Computed values

- Ag4 Rh1 Sc5 (P4/mmm), Hf_{Sc} defect (next to 8 Ag), 1 in every 20 substituted: MACE-MPA-0 (machine-learned potential) energy of substitution 0.79 eV
- Ca3 Ni2 Sb4 Zn2 (P-3m1), neutral Zn_{Ca} defect (9-fold site), 33-atom supercell, elemental reference states: r²SCAN ΔEf 2.90 eV
- scheelite-type CaMoO4 (I41/a), Ga substituting for Ca, 1 in 4: PBEsol M_tot per cell 1 μ_B
- Ag1 In1 Ti1 (C2/m): PBEsol speed of sound (longitudinal, polycrystalline) 4.418 km s⁻¹, S-wave velocity of the polycrystalline material 2.238 km s⁻¹, ΘD (elastic) 284.9 K
- Na2MnH6 (Fm-3m): LDA (VWN) effective mass of electrons 1.52 m₀
- Cu1 F6 Pt1 (P-31c), neutral Cu_{i} defect, 48-site supercell: r²SCAN spin polarization ratio near the Fermi energy -99.94 %, M_tot per cell 5 μ_B, maximum spin magnetic moment on a single atom 0.749 μ_B
- Co3 Ni1 (111) (Pm-3m), 8.0 Å thick: PBEsol mean nearest-neighbour distance 2.395 Å, geometric slab thickness excluding atomic radii 5.976 Å, shortest interatomic distance 2.384 Å
- Ag5 Al1 La6 (010) (Cmmm), 8.0 Å thick: optPBE-vdW electron work function 3.25 eV
- Al4Zr2C5 (R-3m), Mn substituting for Al (site 1 of 2), 1 in 12: PBEsol energy of substitution 0.74 eV
- Al1 Co1 Cu1 (P21/m): r2SCAN+rVV10 magnetization M 0.57 μB per atom
- Cu1 Ga5 (I4/mcm), Ni_{Cu} defect, 1 in every 4 substituted: LDA (remark: doubtful: it includes the strain energy of another functional's geometry) energy of substitution -1.14 eV
- KPbP (P63mc), (11-20) surface, 8.3 Å film: PBEsol CBM depth below vacuum 2.59 eV
- As2 Rh1 Sc6 (P-62m): r2SCAN+SOC density of states within about 0.2 eV of the Fermi energy 1.271 states/eV per atom
- Sc3AsTe (P21/m), (100) surface, 6.4 Å film: r²SCAN electron work function 2.80 eV
- C5 Hf6 N2 Ti1 (Cm), neutral V_{N} defect (next to 6 Hf), 42-site supercell: TM density of states within about 0.4 eV of the Fermi energy 0.197 states/eV per atom
- In2GaAl3Sb6 (P-4m2), neutral In vacancy, 24-atom cell: HSE06 theoretical largest Eg near the Fermi energy 0.712 eV, theoretical HOMO-LUMO energy gap ΔEHL 0.000 eV
- Ba1 Ca1 Pb1 Sr1 Te4 (P2/m): MACE-MPA-0 (machine-learned potential) arithmetic mean of the Voigt and Reuss shear moduli 20.94 GPa, Hill-averaged Young's modulus 52.30 GPa, maximum phonon frequency at Γ (simulation cell) 145.4 cm^-1, mixing energy relative to Ba2SrCaTe4 and Pb2SrCaTe4 in the P2/m structure 17.31 meV atom⁻¹, Hill-averaged Poisson ratio 0.249, speed of sound (longitudinal, polycrystalline) 3.401 km s⁻¹
- Co3 Ni3 W2 (10-10) (R32), 3.9 Å thick: r²SCAN specific surface energy 2.53 J/m^2
- B2 Ir1 (Pmmn): r2SCAN+rVV10 density of states within about 0.4 eV of the Fermi energy 0.263 states/eV per atom
- Mg2HfSnO6 (R3), neutral Mg vacancy (site 2 of 2), 40-atom cell: RS-DDH theoretical largest Eg near the Fermi energy 4.253 eV, theoretical HOMO-LUMO energy gap ΔEHL 1.463 eV, M_tot per cell 2 μ_B, maximum spin magnetic moment on a single atom 0.351 μ_B
- Co1 Ir1 Si1 Ti1 (F-43m), Mg_{Ti} defect, x_Mg = 25%: PBEsol+DMFT (remark: not the ground state) largest lasting magnetic moment of any d shell in the paramagnetic regime 0.972 μ_B, max. d-shell μ_inst 1.551 μ_B
- AgBrCl, neutral Cl vacancy in a sheet, 36-atom cell: HSE06 (remark: doubtful: the run may have ended in a false, metastable or unconverged electronic or spin state) electron work function 6.89 eV
- Al1 Cu4 Ga1 Sc1 Ti1 (P4/mmm), Pb_{Al} defect, 1 in every 4 substituted: r2SCAN+SOC density of states within about 0.4 eV of the Fermi energy 0.301 states/eV per atom
- FeRh2Se4 (P-1), Cr substituting for Fe, 1 in 4: PBEsol energy of substitution -0.25 eV